{"compound": "YLuZn2P2O2", "space_group": "P2/m", "method": "HSE06", "remark": "doubtful: it includes the strain energy of another functional's geometry", "formation energy referenced to the R-3m phases of LuZnPO and YZnPO [meV per atom]": 0.261}